Computed values

* 4H-SiC (P63mc), (10-10) surface, 5.4 Å film, hydrogen-capped: HSE06@PBE electron affinity 1.5 eV